Simulation summary

| formula | symmetry | system | theory | remark | mean electron effective mass [electron masses] |
|---|---|---|---|---|---|
| PbF3 | I4/mmm | - | vdW-DF | - | 0.49 |
| LuScO3 | P63/mmc | - | GGA-PBEsol | - | 0.88 |
| MgZnV2O6 | Amm2 | - | GGA-PBEsol | - | 1.83 |
| Li4BaBi2 | R-3m | - | GGA-PBEsol | - | 0.35 |
| ordered In0.25Ga0.75Se | Cm | two-dimensional crystal, layer count 1 | rVV10 | - | 0.15 |
| Hf4Fe2PdPtSb4 | I-4 | - | r²SCAN+rVV10 | - | 1.43 |
| InGa3Te2S2 | Pm | - | r²SCAN | - | 0.20 |
| Cs5HF4 | I4/m | - | r²SCAN | doubtful | 0.65 |
| 3R-molybdenum ditelluride | - | - | rev-vdW-DF2 | - | 0.52 |
| Ca4H6BrCl | C2/m | - | r²SCAN | doubtful | 0.60 |
| W4S6TeSe | Pm | - | BEEF-vdW | doubtful | 0.60 |
| Ba4SrPbCa2Se6S2 | P1 | - | HSE | - | 0.44 |
| Pb3CdSSe3 | Imm2 | two-dimensional crystal, layer count 1 | r²SCAN+rVV10 | - | 0.24 |
| RbTlI2 | R3m | - | TASK | - | 0.54 |
| Sn2S3Se | Cm | sheet, 1 layer | rev-vdW-DF2 | doubtful | 0.36 |
| InAl4N5 | I-4 | - | PBEsol+D3 | - | 0.27 |
| BaAu2SnS4 | I222 | - | MS0 | - | 0.42 |
| LiNbO3-type zinc metastannate | R3c | - | DFT-LDA | - | 0.21 |
| Sr2Pb4O4Br3Cl | P1 | - | r²SCAN+rVV10 | - | 0.52 |
| lead(II) oxide (PbO) | Pnma | two-dimensional crystal, 4-layer | rev-vdW-DF2 | doubtful | 0.26 |
| In2Al2PSbAs2 | Cmm2 | - | TASK | - | 0.17 |
| InAl4GaSe5S | Cm | - | rev-vdW-DF2 | doubtful | 0.39 |
| Sc2TaNbO8 | Immm | - | AM05 | - | 0.90 |
| KAuCl2 | C2/m | - | r²SCAN | - | 0.69 |